Computed values

We ran r2SCAN on heavily sulfur-doped GaN (P63mc, 2.78% of the nitrogen replaced, 1.2×10²¹ dopant atoms/cm³) (without spin-orbit coupling, periodic arrangement of neutral dopant atoms, undoped bulk r2SCAN cell dimensions) (remark: the same calculation in HSE06 missed its lab check) and found that its Fermi energy measured from the top of the valence band is 3.668 eV, its shift of the absorption edge to higher energy is 1.530 eV, its m*e,opt is 0.467 mₑ and its bare plasma frequency ωp is 1.90 eV.